Calculated properties

compound & case & functional & remark & result \\
\hline
H_i in amorphous InGaZnO4 with a low mass density of 5.53 g/cm³ & EF = E_CBM, μ = ½E(H2) & DD-PBE0 & a learned potential made the glass; not checked against measurements & standard deviation of the formation energy over sites, charge state +1 0.26 eV; formation energy standard deviation across sites (charge -1, -1 state restricted to the hydride) 0.31 eV \\
an O vacancy in amorphous In-Ga-Zn oxide (In:Ga:Zn = 5:1:6) & Fermi level at the conduction band minimum, against ½O2 & HISS & a learned potential made the glass; not checked against measurements & standard deviation of the formation energy over sites, charge state +2 0.70 eV \\
N on O's site in amorphous In-Ga-Zn oxide (In:Ga:Zn = 1:1:2) & Fermi level at the conduction band minimum, against ½N2 and ½O2 & HISS & a learned potential made the glass; not checked against measurements, and a related check on crystals missed & standard deviation of the formation energy over sites, charge state +1 0.55 eV; standard deviation of the formation energy over sites, charge state -1 0.29 eV \\
a-Ga-Zn-O (Ga:Zn = 1:1) containing an H_i defect & EF = E_CBM, μ = ½E(H2) & HISS & a learned potential made the glass; not checked against measurements; some of its traps are shallow in r2SCAN, and may ionise in a larger cell & standard deviation of the formation energy over sites, charge state -1 0.36 eV \\
V_O containing one H in amorphous In_2Ga_1Zn_2O_x & EF − E_CBM = 0, vs. ½O2 and ½H2 & HSE06 & a learned potential made the glass; not checked against measurements; some of its traps are shallow in r2SCAN, and may ionise in a larger cell & standard deviation of the formation energy over sites, charge state -1 0.49 eV \\
H at an interstitial site in amorphous In-Ga-Zn oxide (In:Ga:Zn = 1:2:1 at. ratio) & EF = E_CBM, μ = ½E(H2) & HSE06 & a learned potential made the glass; not checked against measurements; some of its traps are shallow in r2SCAN, and may ionise in a larger cell & standard deviation of the formation energy over sites, charge state -1 0.39 eV \\
oxygen vacancy (V_O) in amorphous indium gallium zinc oxide with In:Ga:Zn = 3:1:2 & EF = E_CBM, μ = ½E(O2) & DD-PBE0 & a learned potential made the glass; not checked against measurements & standard deviation of the formation energy over sites, charge state +2 0.60 eV \\
substitutional chlorine impurity (Cl_O) in an amorphous oxide of Ga and Zn in the atomic ratio 1:5 & EF − E_CBM = 0, vs. ½Cl2 and ½O2 & HSE06 & a learned potential made the glass; not checked against measurements & standard deviation of the formation energy over sites, charge state +1 0.63 eV \\
V_O filled by two H in amorphous In-Zn-O, In:Zn = 1:1 & EF − E_CBM = 0, vs. ½O2 and ½H2 & DD-PBE0 & a learned potential made the glass; not checked against measurements & standard deviation of the formation energy over sites, charge state +2 0.22 eV; standard deviation of the formation energy over sites, charge state 0 0.48 eV \\
substitutional chlorine impurity (Cl_O) in an amorphous oxide of In and Ga in the atomic ratio 1:1 & EF − E_CBM = 0, vs. ½Cl2 and ½O2 & HISS & a learned potential made the glass; not checked against measurements; some of its traps are shallow in r2SCAN, and may ionise in a larger cell & standard deviation of the formation energy over sites, charge state -1 0.64 eV \\
a-In-Ga-O (In:Ga = 1:2) containing an H_i defect & EF = E_CBM, μ = ½E(H2) & HSE06 (relaxed in HSE06) & a learned potential made the glass; not checked against measurements; some of its traps are shallow in r2SCAN, and may ionise in a larger cell & standard deviation of the formation energy over sites, charge state -1 0.40 eV \\
N on O's site in amorphous In-Ga-Zn oxide (In:Ga:Zn = 3:2:1) & Fermi level at the conduction band minimum, against ½N2 and ½O2 & HISS & a learned potential made the glass; not checked against measurements, and a related check on crystals missed & standard deviation of the formation energy over sites, charge state +1 0.51 eV; standard deviation of the formation energy over sites, charge state -1 0.34 eV \\
substitutional nitrogen impurity (N_O) in an amorphous oxide of In and Ga in the atomic ratio 3:1 & EF − E_CBM = 0, vs. ½N2 and ½O2 & HISS & a learned potential made the glass; not checked against measurements, and a related check on crystals missed; a single hole may be bound too weakly & standard deviation of the formation energy over sites, charge state 0 0.21 eV \\
Cl on O's site in amorphous In-Zn oxide (In:Zn = 2:1) & Fermi level at the conduction band minimum, against ½Cl2 and ½O2 & HSE06 (relaxed in HSE06) & a learned potential made the glass; not checked against measurements; some sites trap no further electrons & standard deviation of the formation energy over sites, charge state +1 0.34 eV \\
a-In-Zn-O (In:Zn = 1:2) containing an Cl_i defect & EF = E_CBM, μ = ½E(Cl2) & HSE06 (relaxed in HSE06) & a learned potential made the glass; not checked against measurements & standard deviation of the formation energy over sites, charge state -1 0.26 eV \\
H at an interstitial site in amorphous In-Ga-Zn oxide (In:Ga:Zn = 3:1:1 at. ratio) & EF = E_CBM, μ = ½E(H2) & HISS & a learned potential made the glass; not checked against measurements; some of its traps are shallow in r2SCAN, and may ionise in a larger cell & standard deviation of the formation energy over sites, charge state -1 0.34 eV \\